First-principles data

Within r2SCAN meta-GGA, CuLa2PN in P21/m, monoclinic is found to have a C44 of 55.5 GPa, a C55 of 42.2 GPa, a C66 of 53.0 GPa, a C15 of 6.3 GPa, a C25 of -2.7 GPa and a C35 of 6.1 GPa.
NiPS3 in C2/m, monoclinic was studied in r²SCAN+rVV10, where its C46 equals -2.0 GPa.
ZnY5Si2 in I4/mcm, tetragonal was studied in r2SCAN meta-GGA, where its C11 equals 118 GPa, its C12 equals 33.3 GPa, its C13 equals 42.6 GPa, its C33 equals 99.7 GPa, its C44 equals 40.5 GPa and its C66 equals 37.3 GPa.
ScHf2 in C2/c was studied in r2SCAN meta-GGA, where its C11 equals 167 GPa, its C12 equals 52.5 GPa, its C13 equals 51.7 GPa, its C22 equals 165 GPa, its C23 equals 49.7 GPa and its C33 equals 170 GPa.